[PET-OMat-S (machine-learned potential)] BrCl₅Cs₂Pb₂ (Cmmm, No. 65): shear modulus (Hill average) = 7.53 GPa, Young's modulus (Hill average) = 20.13 GPa, Poisson's ratio (Hill average) = 0.337, longitudinal speed of sound in a polycrystal = 2.761 km/s, transverse speed of sound in a polycrystal = 1.368 km/s, elastic Debye temperature = 135.2 K